DFT results

compound & space group & case & theory & remark & result \\
\hline
Ba6Zn2CdIn3 & Immm & - & PET-OMat-S (machine-learned potential) & - & isotropic shear modulus μ (Hill approximation) 10.07 GPa; Young's modulus (Voigt–Reuss–Hill average) 26.41 GPa; Poisson's ratio ν$_H$ in the Hill approximation 0.311; aggregate compressional wave velocity V$_P$ 2.670 km s⁻¹; transverse elastic wave velocity in the polycrystal 1.398 km s⁻¹; Debye temperature (elastic) 138.6 K \\
intermetallic PdAu$_6$Al & P4/mmm, No. 123 & - & PBEsol & - & crystal density 16.73 g cm⁻³; mean distance to the closest neighbouring atom 2.823 Å; unit cell dimension a 4.068 Å; lattice constant c 7.889 Å; average nearest-neighbor distance at the 12-coordinate Pd site 2.862 Å \\
AlPSnS & P3m1 & - & RPA@r²SCAN & - & E$_{form}$ -0.56 eV/atom \\
cadmium titanium oxide (CdTiO$_3$) & Pnma, No. 62 & - & EV93 & - & absorption edge at α = 10 μm⁻¹ 2.734 eV; reflectivity at 589 nm 23.97 %; refractive index at a wavelength of 589 nm 2.919; extinction coefficient at 589 nm 0.000; refractive index at a wavelength of 193 nm 1.870; extinction coefficient at 193 nm 1.321 \\
intermetallic Co$_2$Pb$_5$ & R$\bar{3}$m, No. 166 & - & PBEsol & - & volume per atom 23.3 Å^3/atom \\
C$_7$F$_5$N & Pc, No. 7 & - & rVV10 & doubtful & effective mass of electrons 5.17 m_0 \\
MnTe2 & R-3m & -0.8% biaxial strain in the (0001) plane & LDA & - & calculated band-gap energy 0.00 eV \\
CsCuBr$_2$I & I4/mmm, No. 139 & - & GAM & - & volume per atom 38.6 Å^3/atom \\
intermetallic WCu$_5$ & Amm2, No. 38 & - & EV93 & - & D(E) averaged from about 0.2 eV below to about 0.2 eV above E$_F$ 0.536 states/eV per atom \\
TiW2CrN4 & P3m1 & -2.4% biaxial strain in the (0001) plane & CHGNet 0.3.0 (machine-learned potential) & - & strain-induced change in total energy 13.38 meV/atom; direction-averaged in-plane stress σ$_{ip}$ (positive for tension) -10.12 GPa \\
ErRu2GaC & Cmcm & - & HSE06 & doubtful & volume per atom 15.4 Å^3/atom \\
intermetallic Ca$_2$Al$_3$Ga$_5$ & Pm, No. 6 & - & r²SCAN & doubtful & energy relative to the ordered C222 structure 30.16 meV/atom \\
intermetallic TiRuRhAl & F$\bar{4}$3m, No. 216 & - & WC & doubtful: it includes the strain energy of another functional's geometry & E$_{form}$ -0.96 eV/atom \\
Al$_4$PNSb$_2$ & I$\bar{4}$2m, No. 121 & - & PBEsol & - & D(E) averaged from about 0.4 eV below to about 0.4 eV above E$_F$ 0.141 states/eV per atom \\
intermetallic PdPt$_4$Ni$_3$ & I4/mmm, No. 139 & - & optB86b-vdW & - & D(E) averaged from about 0.2 eV below to about 0.2 eV above E$_F$ 1.528 states/eV per atom; electron spin polarization in an energy window around E$_F$ -27.85 %; maximum spin magnetic moment on a single atom 0.664 μ_B \\
B2 PdAl & - & - & r²SCAN & - & D(E) averaged from about 0.2 eV below to about 0.2 eV above E$_F$ 0.300 states/eV per atom; Fermi-surface average of v$_F$ 10.33 10⁵ m/s; isotropic shear modulus μ (Hill approximation) 58.74 GPa; Young's modulus (Voigt–Reuss–Hill average) 158.1 GPa; C$_{11}$ 210.9 GPa; C$_{12}$ 150.3 GPa \\